DFT results

Crystal	Symmetry	Theory	Remark	Result
tetragonal Al4Fe3Mn	P4/mmm	r²SCAN	-	rms displacement along one axis at 0 K (Mn) 0.040 Å; rms displacement along one axis at 0 K (Fe) 0.042 Å; rms displacement along one axis at 0 K (Al) 0.048 Å
tetragonal VLi2F6	P4_2/mnm	r2SCAN+U	-	rms displacement along one axis at 0 K (Li) 0.090 Å; rms displacement along one axis at 0 K (V) 0.040 Å; rms displacement along one axis at 0 K (F) 0.063 Å
trigonal V2IrSrO8	P-3m1	r²SCAN	has imaginary modes	most imaginary phonon frequency -84 cm-1
tetragonal MnEu2Si2O7	P-42_1m	r2SCAN+U	-	rms displacement along one axis at 298 K (Eu) 0.095 Å; rms displacement along one axis at 298 K (Mn) 0.090 Å; rms displacement along one axis at 298 K (Si) 0.078 Å; rms displacement along one axis at 298 K (O) 0.106 Å